Simulation summary

a freestanding (001)-oriented antipolar Pbca HfO2 thin film with a thickness of 6 cation layers (indexed on a 10.0 × 5.2 × 5.0 Å cell, at +3% biaxial strain, bare) was studied in r2SCAN+rVV10 (remark: not checked against measurements; the k-mesh can miss a band edge), where its mean electron affinity χ of the two faces, referenced to the bulk conduction band minimum equals 3.71 eV.